DFT results

- WMo3 [Cmmm]: PBE formation energy 0.01 eV per atom
- SnCSi6 [P-42m], ε_biax = -1.5% in the (001) plane: HSEsol calculated E_g (direct) 0.372 eV
- LiLaSb2O7 [I-4m2]: PET-OMat-S (machine-learned potential) elastic constant C44 34.24 GPa, Poisson's ratio (Hill) 0.228, longitudinal sound velocity v_l (polycrystalline) 4.986 km/s, shear sound speed (polycrystalline) 2.959 km/s, Θ_D (elastic) 403.3 K
- MgCoO2 [Cm], ε_biax = -0.5% in the (100) plane: rigid-ion Morse (force field) total energy per atom referenced to zero strain 0.214 meV/atom, mean in-plane normal stress in the tension-positive convention -0.569 GPa
- 15R-ZnS [R3m]: r²SCAN calculated E_g (direct) 2.838 eV [experimental value: ZnS (cubic, F-43m): band gap 3.8 eV (single crystal)]
- NbVGa6 [C2/m]: PBE DOS within ~0.2 eV of E_F 0.230 states/eV per atom
- GeTi2O6 [C222]: PBE formation energy -2.55 eV per atom
- ordered Ga0.5In1.5O3 [Pm]: optB88-vdW electron band mass 0.15 m_0